Simulation summary

RuPtNi2 in P4/mmm, (110) slab, 7.4-Å-thick slab; WC; calculated Eg: 0.00 eV
La4Ag3Sn in I4/mmm, (100) slab, 13.5-Å-thick slab; DFT-r2SCAN; surface energy γ: 0.79 J/m^2
MgZr4Zn in P4/mmm; DFT-r2SCAN (remark: doubtful: it relaxed to a cell whose proportions differ from the given one's by over 8%; without LO-TO splitting); top zone-centre optical mode: 229 1/cm
Co21Ga2B6 in Fm-3m, C replacing B (CB), 1 out of 6; DFT-r2SCAN; substitution energy: 1.03 eV
rhombohedral La2CoMnO6; DFT-r2SCAN; DOS near EF (about ±0.2 eV): 0.442 states/eV per atom; spin polarisation near the Fermi level: -100 %; maximum local spin moment: 2.753 μB
Mg3InO in Pm-3m; SevenNet-0 (machine-learned potential); K0: 48 GPa
ZrPd2Si2 in Cmc21, (010) slab, 11.2-Å-thick slab; GAM; electron work function: 4.18 eV
Ru7Ir5 in P3m1, Ni substituting for Ru (site 3 of 7), 14.3% Ni; DFT (LDA); DOS near EF (about ±0.4 eV): 0.988 states/eV per atom
FeTa2O6 in C2/m, (010) slab, 5.6-Å-thick slab; r2SCAN+rVV10; VBM depth below vacuum: 3.41 eV
Ca3Ag2Zn in P4/mmm, (101) slab, 13.8-Å-thick slab; DFT-PBEsol; calculated Eg: 0.00 eV
Hf3Zn2Pb in P4/mmm; vdW-DF2; mean atomic volume: 21.5 Å³ per atom
ScHf3Al8 in P3m1, Pb substituting for Al (site 3 of 4), 1 in 24; r2SCAN+rVV10+SOC; DOS near EF (about ±0.4 eV): 0.366 states/eV per atom
BaGa2B2O7 in Cmcm; DD-r2SCANH; calculated widest band gap in the vicinity of the Fermi level: 7.897 eV; calculated HOMO-LUMO gap: 7.897 eV
CsNaPo in P4/nmm, (100) slab, 10.7-Å-thick slab; DFT-HSE06; mean NN distance: 3.349 Å; film thickness (nucleus to nucleus): 8.218 Å; minimum nearest-neighbour distance: 3.075 Å
Pb3TiSn2O9 in P3m1, neutral Pb-site vacancy (VPb) (site 1 of 3), 30-atom supercell; DD-r2SCANH; calculated widest band gap in the vicinity of the Fermi level: 3.408 eV; calculated HOMO-LUMO gap: 0.000 eV; cell spin magnetic moment: 2 μB; maximum local spin moment: 0.248 μB
Pt7Cu in Fm-3m, Rh substituting for Cu, 1 in 4; DFT-PBEsol (remark: doubtful); DOS near EF (about ±0.4 eV): 1.295 states/eV per atom
Ta2NbWC3 in R3m, (11-20) slab, 7.7-Å-thick slab; r2SCAN+SOC; electron work function: 3.99 eV
NaAgF2 in P63/mmc, neutral Ag-site vacancy (VAg), 32-atom supercell; DFT-HSE06; calculated widest band gap in the vicinity of the Fermi level: 1.729 eV; calculated HOMO-LUMO gap: 1.130 eV; cell spin magnetic moment: 1 μB; maximum local spin moment: 0.590 μB
Mo2SSe2Te in Cm, sheet, 1 layer; r2SCAN+D3(BJ); energy of cleavage: 0.47 J/m^2
Ru3PtGa4 in R-3m, Cd substituting for Ga (14-fold site), 1 in 16; DFT-r2SCAN; lattice constant a: 4.276 Å; length of lattice vector c: 21.00 Å; avg. dopant–NN distance (14 neighbors): 2.827 Å; per-atom volume change ΔV/V0: 1.351 %
PtInF6 in C2/m, Sn replacing In (SnIn), 1 out of 4; rVV10; DOS near EF (about ±0.4 eV): 0.268 states/eV per atom
Ni13Au3 in Amm2; TM (remark: doubtful: the average over energy may be far from the value at the Fermi level itself, and can even change the other way); spin polarisation near the Fermi level: -69.35 %
In4Ga2P3As3 in P-4m2, neutral In-on-Ga antisite (InGa), 24 atoms per supercell, pure elements as reference; DFT (LDA) (remark: doubtful: it includes the strain energy of another functional's geometry); formation enthalpy: 0.12 eV
Na4LiI5 in Immm, neutral I-site vacancy (VI) (site 3 of 3), 50-atom supercell; optB88-vdW; calculated widest band gap in the vicinity of the Fermi level: 2.838 eV; calculated HOMO-LUMO gap: 0.460 eV
Ga4Al3P7 in Imm2, neutral Al-site vacancy (VAl) (site 2 of 2), 28-atom supercell; LC-ωPBE (remark: doubtful: the moment doesn't fit the electron count, so bands are partly filled on this k-mesh); calculated widest band gap in the vicinity of the Fermi level: 0.815 eV; calculated HOMO-LUMO gap: 0.000 eV; cell spin magnetic moment: 2 μB; maximum local spin moment: 0.496 μB
Ru2Ir2CuAl3 in R-3m, (11-20) slab, 4.2-Å-thick slab; DFT-PBEsol; electron work function: 4.89 eV
La4YSe5 in I4/m, (001) slab, 6.0-Å-thick slab; DFT-r2SCAN; surface energy γ: 0.49 J/m^2
In2GaP2As in Pm; MS-PBEl; calculated widest band gap in the vicinity of the Fermi level: 0.624 eV; calculated HOMO-LUMO gap: 0.624 eV
MoSeTe in P-3m1; M06; calculated widest band gap in the vicinity of the Fermi level: 1.510 eV; calculated HOMO-LUMO gap: 1.510 eV
cubic PdSe2, Lu replacing Pd (LuPd), 1 out of 8; MACE-MPA-0 (machine-learned potential); substitution energy: -2.50 eV
Hf3Zr2Se10 in C2/m; rVV10; mh* (harmonic average over directions): 0.421 m_e; VRH shear modulus G: 23.02 GPa; Young's modulus E in the Hill approximation: 56.88 GPa; Poisson's ratio from the Hill-averaged bulk and shear moduli: 0.235
HgZnO2 in R-3m, (11-20) slab, 4.8-Å-thick slab; DFT-r2SCAN; VBM depth below vacuum: 5.70 eV